Simulation summary

DD-r2SCAN run on bixbyite In2O3 (Ia-3), Fe on In's site, on the In site with 6 O neighbours at a mean 2.19 Å, net spin 4 μB at charge +1 and 5 μB at charge 0 finished: transition level above valence band (+1/0) = 0.95 eV, transition level below conduction band (+1/0) = 2.57 eV
CCSD(T)//ωB97X-D3(BJ) run on gas-phase dissociative ionization e⁻ + LaH(vinyl)2 → LaH(vinyl)⁺ + C2H3 + 2 e⁻ (remark: not checked against measurements) finished: thermochemical threshold energy at 0 K = 8.56 eV
B2GP-PLYP-D3(BJ)//ωB97X-D3(BJ) run on the gas-phase dissociation c-C5HF7 → C5HF6 (SMILES F[C]1C(F)=CC(F)(F)C1(F)F) + F, parent molecule: 1,3,3,4,4,5,5-heptafluorocyclopentene (remark: not checked against measurements) finished: bond dissociation energy at 0 K = 4.42 eV
r2SCAN ΔSCF run on diamond cubic elemental silicon, S at a substitutional site adjacent to Se at a substitutional site (S_Si–Se_Si), charge 0, atom: Se with 3 Si at 2.41 to 2.42 Å, part of the defect (remark: such values missed their lab check, which had only other elements; one k-point can split like atoms by about 0.3 eV; less sure, as charge may have moved towards the hole) finished: core-level Se 3d binding-energy shift (relative to Se on Si's site at charge 0) = -0.50 eV, final-state (screening) part of the Se 3d shift (relative to Se on Si's site at charge 0) = 0.11 eV